DFT results

At the RPBE level, W replacing Al at the Σ9 (221) symmetric tilt boundary about [1-10] in CsCl-type RuAl (one impurity atom per 0.80 nm²) (remark: not checked against measurements) shows an E<sub>seg</sub> at the most stable segregation site, relative to a substitutional site in bulk RuAl (negative if bound) of 0.32 eV.